Calculated properties

CsLuSe2TeZn (space group Cmcm, No. 63) by r2SCAN+rVV10 => electrons per atom (filled shells, Cs 5p) 6.0, band centre from the valence band top (filled shells, Cs 5p) -8.52 eV, electrons per atom (filled shells, Lu 5d) 1.9, electrons per atom (filled shells, Lu 4f) 14, band centre from the valence band top (filled shells, Lu 4f) -4.72 eV, electrons per atom (filled shells, Zn 3d) 10
K2Cu(SO4)2·6H2O (space group P2_1/c, No. 14) by r2SCAN+U => electrons per atom (filled shells, S 3p) 1.2, band centre from the valence band top (filled shells, S 3p) -5.95 eV, electrons per atom (filled shells, O 2p) 5.0, band centre from the valence band top (filled shells, O 2p) -3.33 eV
F6Ga2Ti (space group P-3m1, No. 164) by r2SCAN+U+rVV10 => electrons per atom (filled shells, F 2p) 5.5, band centre from the valence band top (filled shells, F 2p) -6.25 eV
AlF8HgLi2 (space group Cmmm, No. 65) by r2SCAN => electrons per atom (filled shells, Hg 5d) 9.5, band centre from the valence band top (filled shells, Hg 5d) -4.81 eV, electrons per atom (filled shells, Al 3p) 0.5, band centre from the valence band top (filled shells, Al 3p) -3.34 eV, electrons per atom (filled shells, F 2p) 5.7, band centre from the valence band top (filled shells, F 2p) -2.20 eV
CoPt4 (space group I4/m, No. 87) by r2SCAN => electrons per atom (filled shells, Co 3d) 7.6, band centre from the Fermi level (filled shells, Co 3d) -2.68 eV, electrons per atom (filled shells, Pt 5d) 9.0, band centre from the Fermi level (filled shells, Pt 5d) -3.55 eV
Sc3HfFe8 (space group R3m) by r2SCAN => electrons per atom (filled shells, Sc 3d) 2.0, band centre from the Fermi level (filled shells, Sc 3d) -1.50 eV, electrons per atom (filled shells, Hf 5d) 3.2, band centre from the Fermi level (filled shells, Hf 5d) -2.03 eV, electrons per atom (filled shells, Fe 3d) 6.8, band centre from the Fermi level (filled shells, Fe 3d) -2.08 eV
Rh2Y2Zn3 (space group C2/m, No. 12) by r2SCAN => electrons per atom (filled shells, Y 4d) 2.3, band centre from the Fermi level (filled shells, Y 4d) -2.38 eV, electrons per atom (filled shells, Rh 4d) 8.6, band centre from the Fermi level (filled shells, Rh 4d) -2.39 eV, electrons per atom (filled shells, Zn 3d) 10, band centre from the Fermi level (filled shells, Zn 3d) -7.24 eV
C12H13Br2OP (space group Cc, No. 9) by r2SCAN+rVV10 => electrons per atom (filled shells, C 2p) 2.9, band centre from the valence band top (filled shells, C 2p) -4.12 eV, electrons per atom (filled shells, H 1s) 0.7, band centre from the valence band top (filled shells, H 1s) -4.92 eV, electrons per atom (filled shells, P 3p) 1.8, band centre from the valence band top (filled shells, P 3p) -4.84 eV